First-principles data

With LAK on r2SCAN geometries, we obtain for an O atom (bonded to 3 In and 1 Zn; 3.69 Å from the defect) at interstitial H (charge -1; as a hydroxyl; nearest metals Ga at 2.4 Å, Zn at 2.6 Å, Ga at 2.6 Å, In at 2.7 Å and In at 2.9 Å) in a-InGaZnO4 cooled at a rate of 3 × 10¹² K/s (remark: such values missed their lab check; a learned potential made the glass; metals trap two of the electrons, and in HSE06 such forms are almost never as stable as charge +1; includes a lasting rearrangement of the glass) a C_Q(¹⁷O) of 1.72 MHz.